Calculated properties

| Crystal | Space group | System | Functional | Remark | Ballistic conductance [G₀] | G_ballistic/A [×10¹⁵ S/m²] | Area-normalized ballistic conductance relative to bulk | (σ/τ)/(σ/τ)_bulk at equal constant τ |
|---|---|---|---|---|---|---|---|---|
| Al | Fm-3m | free-standing 0.95 nm diameter [111] nanowire, 31 atoms per repeat, 300 K, current along the wire | RPBE on rescaled r²SCAN geometries | not checked against measurements | 8.68 | 0.911 | 0.624 | 0.398 |